Simulation summary

Crystal, Symmetry, Case, Method, Remark, Result
NbLi2O3, "C2/m, #12", "(010) surface, 4.4 Å thick", r2SCAN+D3(BJ)-ATM, -, electron affinity 2.2 eV
SnMnF6, "P-1, #2", "Cu-for-Mn substitution (Cu(Mn)), substitution level 1/4", HSE, -, calculated widest band gap in the vicinity of the Fermi level 2.946 eV; calculated energy gap between occupied and unoccupied states 2.946 eV; total spin moment per cell 4 Bohr magnetons; highest spin moment of any atom 4.472 Bohr magnetons
ordered Hf0.5Ti0.5Se2, "C2/m, #12", -, r2SCAN+D3(BJ), -, unit-cell parameter a 13.75 angstrom; unit-cell edge length b 3.651 angstrom; unit cell dimension c 6.322 angstrom; mass density 6.382 g/cc; ⟨d_NN⟩ 2.584 angstrom; conventional unit-cell parameter β 117.3 deg
CuGe2As3, "Cc, #9", "(010) surface, 11.9 Å thick", PET-OMAD-S (machine-learned potential), -, γ_surf 0.6 J m-2
Bi2MgBa2, "Cmc21, #36", "(100) surface, 5.0 Å thick", HSEsol, -, E_vac − E_VBM 3.0 eV
TiZrBa2O6, "Fm-3m, #225", "La-for-Zr substitution (La(Zr)), substitution level 1/4", HSE, doubtful, total spin moment per cell 1 Bohr magnetons
Cu4FeLa4BaO13, "P4/m, #83", "neutral O monovacancy (V(O)) (next to 2 Fe), 46 atoms/cell", r²SCAN, doubtful, total spin moment per cell 6.777 Bohr magnetons
CuPdSrAsSb, "Cmme, #67", "P-for-As substitution (P(As)), substitution level 1/6", GGA-PBEsol, -, unit-cell parameter a 6.346 angstrom; unit-cell edge length b 6.366 angstrom; unit cell dimension c 10.07 angstrom; average bond length at the dopant site (4 nearest neighbors) 2.378 angstrom; ΔV/V (per-atom volumes) -0.765 %
InAgSeTe, "R3m, #160", "(11-20) surface, 4.4 Å thick", GGA-PBEsol, -, γ_surf 0.2 J m-2
ULi2N2, "P-3m1, #164", "(11-20) surface, 3.4 Å thick", GGA-PBEsol, -, density of electronic states g(E) within roughly 0.2 eV on either side of the Fermi level 0.952 states/eV per atom; DOS spin polarization near E_F 73.32 %; highest spin moment of any atom 1.005 Bohr magnetons
Zn8Ag3Sr3, "C2/m, #12", "Ga-for-Zn substitution (Ga(Zn)) (5-fold site), substitution level 1/16", r²SCAN, -, density of electronic states g(E) within roughly 0.4 eV on either side of the Fermi level 0.429 states/eV per atom
Bi2ScS4Br, "C2/m, #12", "neutral S antisite on the Br site (S(Br)), 48 atoms/cell", HSE, doubtful: two programs disagree under PBEsol, highest spin moment of any atom 0.865 Bohr magnetons
RuNiCaGe2, "I-4m2, #119", "(100) surface, 4.0 Å thick", optB86b-vdW, doubtful: it includes the strain energy of another functional's geometry, γ_surf 1.6 J m-2
WTa8, "I4/mmm, #139", -, optPBE-vdW, -, density of electronic states g(E) within roughly 0.4 eV on either side of the Fermi level 1.218 states/eV per atom
ScYSe2, "R3m, #160", "(11-20) surface, 5.7 Å thick", r²SCAN, -, ⟨d_NN⟩ 2.663 angstrom; slab thickness between the outermost nuclei 4.223 angstrom; shortest interatomic distance 2.551 angstrom
SnPtRuSc, "I-4m2, #119", "(100) surface, 10.7 Å thick", HISS, -, density of electronic states g(E) within roughly 0.2 eV on either side of the Fermi level 0.353 states/eV per atom